First-principles data

decomposition of adsorbed Rh(cyclo[C(CH$_{2}$)CHCHCHCH])(1,3-cyclohexadiene) to adsorbed Rh(1,3-cyclohexadiene) and adsorbed cyclo[C(CH$_{2}$)CHCHCHCH] on the (211) surface of rhodium, chd: 1,3-cyclohexadiene
functional: r2SCAN+rVV10//rev-vdW-DF2
remark: this method puts whole depositions too far uphill; a bond is so stretched that an adsorbate may be little more than its pieces; the slab's lower magnetic state isn't used
ΔE$_{r}$ (each adsorbed species calculated separately): -0.71 eV

step from cyclo[CCH(O)CHCHCHCH]* and O* (initial state) to cyclo[CCCH(O)CHCHCH]* and OH* (final state) on the Ru(10$\bar{1}$1) facet
functional: r2SCAN+rVV10//rev-vdW-DF2
remark: not checked against measurements
ΔE$_{r}$ (each adsorbed species calculated separately): 0.52 eV

a-Al$_{2}$O$_{3}$ with a surface OH coverage of 7.2 per nm², reaction O-H* + SiMe2(C2H4CF3)(NMe2) → O-SiMe2(C2H4CF3)* + HNMe2 (SiMe2(C2H4CF3)(NMe2) = (dimethylamino)dimethyl(3,3,3-trifluoropropyl)silane), 1.11 nm² supercell
functional: r2SCAN+rVV10
remark: not checked against measurements; one patch of a glass that a learned potential made; the slab has a lower form
reaction energy from the separated reactants to the separated products: -1.28 eV

amorphous Si3N4 with 4.3 NH2 and 4.3 NH per nm², reaction N-H* + Hf(NMe2)4 → N-Hf(NMe2)3* + HNMe2 (first ligand exchange), 1.16 nm² surface cell
functional: ωB97M-V//r2SCAN+rVV10
remark: not checked against measurements; one patch of a glass that a learned potential made
overall reaction energy at the best site found, separated reactants to separated products: -1.42 eV

pristine W(110), reaction Si(nPr)(OMe)3 → C6H15O3Si* + H* (by C-H scission; Si(nPr)(OMe)3 = trimethoxy(propyl)silane), 1.13 nm² supercell
functional: optB88-vdW//r2SCAN+rVV10
remark: not checked against measurements; other bonds change too
E(adsorbed products) − E(separated reactants), with the surface annealed: -2.77 eV

hydroxylated monoclinic ZrO2(-111), with 4.5 bridging OH per nm², reaction O-H* + Ru(EtCp)2 → O-Ru(EtCp)* + EtCpH (Ru(EtCp)2 = bis(ethylcyclopentadienyl)ruthenium) at a full inhibitor layer of aniline (bound by aniline + OH* → C6H6N* + H2O; 2.3 per nm²), 1.33 nm² cell
functional: r2SCAN+rVV10
remark: not checked against measurements
reaction energy from the separated reactants to the separated products: 1.48 eV

reaction Al(CH3CH(CH2)CH3)2(N(CH3)2)* → Al(CH3CH(CH2)CH3)(N(CH3)2)* + CH3CH(CH2)CH3* on Al-terminated Al3Ti(110)
functional: rev-vdW-DF2
remark: this method puts whole depositions too far uphill
ΔE$_{r}$ (each adsorbed species calculated separately): -0.30 eV

Si(100)-(2×1), with one H on each dimer atom, reaction BCl3 → BCl2* + Cl*, 1.18 nm² cell
functional: ωB97M-V//r2SCAN+rVV10
remark: not checked against measurements
E(adsorbed products) − E(separated reactants), with the surface annealed: -0.31 eV

reaction Rh(acac)(CO)* → Rh(CO)* + acac* on Si-terminated MnP-type RhSi(011) (axes b < a < c), acac: acetylacetonate
functional: r2SCAN+rVV10//rev-vdW-DF2
remark: this method puts whole depositions too far uphill
ΔE$_{r}$ (each adsorbed species calculated separately): -0.05 eV

bare Si0.5Ge0.5(100), with buckled dimers (p(2×2)), reaction GeCl4 → GeCl3* + Cl*, 1.22 nm² cell
functional: HSE06-D3(BJ)//r2SCAN+rVV10
remark: not checked against measurements; one random arrangement of the alloy
E(adsorbed products) − E(separated reactants), with the surface annealed: -3.26 eV

surface reaction SiHI$_{3}$_ads → SiI$_{3}$_ads + H_ads on single-crystal Cu(111)
functional: optB88-vdW//rev-vdW-DF2
remark: not checked against measurements
ΔE$_{r}$ (each adsorbed species calculated separately): -0.95 eV

vitreous GeS$_{2}$, reaction Ge-S + H2O → Ge-OH + H-S of one molecule with one Ge-S bond, at a typical Ge–S–Ge linkage of 109°, breaking bond 2.23 Å, target Ge bonded to 4 S, leaving S to 2 Ge
functional: r2SCAN+rVV10
remark: this method missed its lab check on reaction energies; a learned potential made the glass
Δ$_{r}$E relative to the infinitely separated molecule and glass, negative if exoergic: 0.40 eV